Simulation summary

formula, space group, case, functional, ionization potential (IP) [eV]
Co1 Ge1 Te1, Pbca, "(001) surface plane, 5.5 Å thick layer", DFT-HSE06, 5.30
Cd1 Pb3 Se1 Te3, Cm, "(010) surface plane, 11.0 Å thick layer", DFT-HSE06, 4.88